Calculated properties

Calculations on Zn₂GeP₂Br₂ [C2, #5] with DFT-PBE (remark: doubtful) yield a hole effective mass (harmonic mean over directions) of 0.725 m_e.
Calculations on GeHf₃O₈ [P312, #149] with DFT-PBE (remark: doubtful) yield a hole effective mass (harmonic mean over directions) of 2.892 m_e.
With DFT-r2SCAN, we obtain for Cd2Zn4S3Te3 [Cm] (+1% biaxial strain in the (001) plane) (remark: doubtful) a hole effective mass (harmonic mean over directions) of 0.294 m_e.
With PBE+D3, we obtain for Zn₂GeSiN₄ [Pc, #7] (+2.25% biaxial (001) strain at constant perpendicular cell length) a hole effective mass (harmonic mean over directions) of 1.101 m_e.
With DFT-PBEsol, we obtain for PbZrSr₂O₆ [Fm3̄m, #225] (remark: doubtful) a hole effective mass (harmonic mean over directions) of 1.180 m_e.
Calculations on GeSiN2O [Cc] with DFT-PBE (remark: doubtful) yield a hole effective mass (harmonic mean over directions) of 5.367 m_e.
Calculations on NbTaLi₂O₆ [R3̄, #148] (+1.6% strain applied along the [11̄00] axis) with DFT-PBE (remark: doubtful) yield a hole effective mass (harmonic mean over directions) of 1.886 m_e.
Calculations on Ga₂InN₃ [R3, #146] (biaxial ε∥ = -2.4%, (0001) plane) with DFT-PBE yield a hole effective mass (harmonic mean over directions) of 0.264 m_e, a strain energy of 16.22 meV/atom and an avg. in-plane stress (+ = tension) of -8.370 GPa.
With DFT-PBEsol, we obtain for MoCaSr₂O₆ [Fm3̄m, #225] (at p = 8 GPa) (remark: doubtful) a hole effective mass (harmonic mean over directions) of 1.469 m_e.
Calculations on β-Ge3N4 [P63/m] (+2.4% biaxial strain in the (0001) plane) with DFT-PBEsol (remark: doubtful) yield a hole effective mass (harmonic mean over directions) of 2.691 m_e and a strain energy of 17.08 meV/atom.
With rev-vdW-DF2, we obtain for InB₅N₆ [P6̄2m, #189] (remark: doubtful) a hole effective mass (harmonic mean over directions) of 0.752 m_e.
With r²SCAN+D3(BJ), we obtain for GaAl3P2Sb2 [P-4m2] (+1% biaxial strain in the (001) plane) a hole effective mass (harmonic mean over directions) of 0.244 m_e, a strain energy of 1.658 meV/atom and an avg. in-plane stress (+ = tension) of 1.090 GPa.
With DFT-PBEsol, we obtain for AlIn₃B₂N₆ [Cm, #8] (at p = 2.5 GPa) a hole effective mass (harmonic mean over directions) of 0.409 m_e.
Calculations on fluorite TiO2 [Fm-3m] with DFT-r2SCAN yield a hole effective mass (harmonic mean over directions) of 0.571 m_e. In the lab, TiO2 (anatase, I41/amd) shows a hole mass of 0.8 m_e.
Calculations on TaLi₂AsO₆ [R3, #146] (using the Li₂TaNbO₆ cell parameters) with vdW-DF yield a hole effective mass (harmonic mean over directions) of 5.545 m_e.
With DFT (LDA), we obtain for Al₂In₂S₃Se [Pm, #6] (+1.5% biaxial (010) strain at constant perpendicular cell length) a hole effective mass (harmonic mean over directions) of 0.582 m_e.
With DFT-r2SCAN, we obtain for YLuAl2O6 [P21/c] a hole effective mass (harmonic mean over directions) of 1.254 m_e.
With DFT-PBE, we obtain for CuK₂As [Cmcm, #63] (-2.25% biaxial (001) strain at constant perpendicular cell length) a hole effective mass (harmonic mean over directions) of 1.727 m_e, a strain energy of 5.389 meV/atom and an avg. in-plane stress (+ = tension) of -1.317 GPa.
Calculations on Sn₃TiS₈ [R3̄m, #166] with DFT-r2SCAN yield a hole effective mass (harmonic mean over directions) of 0.847 m_e.
Calculations on ZrCuAgS₃ [Cmcm, #63] with DFT-PBE (remark: doubtful) yield a hole effective mass (harmonic mean over directions) of 0.522 m_e.
With DFT-PBE, we obtain for GaSBr [Pmmn, #59] a hole effective mass (harmonic mean over directions) of 0.700 m_e.
Calculations on SiSe₂ [C2, #5] (biaxial ε∥ = +2%, (001) plane) with DFT-PBEsol yield a hole effective mass (harmonic mean over directions) of 1.208 m_e, a strain energy of 4.177 meV/atom and an avg. in-plane stress (+ = tension) of 1.138 GPa.
With DFT-PBEsol, we obtain for KH₂PO₃S [Cm, #8] (+3% biaxial (100) strain at constant perpendicular cell length) (remark: doubtful) a hole effective mass (harmonic mean over directions) of 8.504 m_e.
Calculations on a two-dimensional crystal of ZrSSe with DFT-PBE yield a hole effective mass (harmonic mean over directions) of 0.201 m_e.